compound & symmetry & case & expt. & functional & calculated band gap [eV] \\
\hline
BiTeBr & #11 & - & BiTeBr (P3m1): band gap = 0.54 eV & r²SCAN+D4 & 1.53 \\
Nb3W3Mo3Mn2Fe & #44 & - & - & PBEsol & 0.00 \\
ordered ZnSe0.5S0.5 & #115 & superlattice with a 2 + 2 repeat & - & vdW-DF-cx & 1.54 \\
Nb5Mn & #65 & - & - & HSE06 & 0.00 \\
Ca2Cd2ZnTe5 & #160 & - & - & PBEsol & 0.94 \\
BaMg2P2 & #139 & - & - & Hartree-Fock & 6.48 \\
AlB3N4 & P-4m2 & - & - & GW (G₀W₀@HSE06) & 5.18 \\
Li4Zn4As3P & #8 & - & - & HSE06 & 1.48 \\
MgCd3S2Se2 & R3m & -2% biaxial strain in the (0001) plane & - & DSH & 1.08 \\
Pt6Ge2S & #189 & - & - & PBEsol & 0.00 \\
GaO & Imm2 & +1% uniaxial strain along [010], other dimensions held & - & HSE06 & 2.76 \\
SrMgZn2Ga & #44 & - & - & HISS & 0.00 \\
GaAl4As4Sb & #44 & at the lattice parameters of InAl4As4Sb & - & evGW0@r²SCAN & 1.84 \\
Rb2MgI2Cl2 & #139 & - & - & HSE12 & 4.70 \\
ZrSe2I2 & #12 & (001) in-plane biaxial strain of +2%, no out-of-plane cell relaxation & - & GW (G₀W₀@r²SCAN) & 2.37 \\
Ba3GeS2O3 & #160 & - & - & HSE06 & 3.92 \\